Computed values

crystal; system; theory; bond length N-N (at the defect) [Å]; bond length Si-N (the shortest at the defect) [Å]; net spin moment [μB]
wurtzite GaN; substitutional Si impurity at the Ga site paired with the N self-interstitial, charge +1, Cs symmetry; r²SCAN; 1.353; 1.687; 1